Calculated properties

## zinc-blende AlAs (space group F-43m), vanadium (V, which isn't a vacancy) on Al's site
DD-RSH-CAM results
nearest-neighbour V–As distance, charge state 0: 2.48 Å
V displacement from the ideal lattice site, charge state 0: 0.06 Å
nearest-neighbour V–As distance, charge state -1: 2.54 Å
V displacement from the ideal lattice site, charge state -1: 0.11 Å